Computed values

r2SCAN+rVV10 gives RbHoS2 (R-3m) (600 K) a frequency below which heat is carried in 100 nm grains (50%) of 61 cm-1 and a frequency below which heat is carried in 100 nm grains (90%) of 116 cm-1.
r2SCAN+rVV10 gives CmTeCl (P4/nmm) (600 K) a frequency below which heat is carried in 100 nm grains (50%) of 67 cm-1 and a frequency below which heat is carried in 100 nm grains (90%) of 206 cm-1.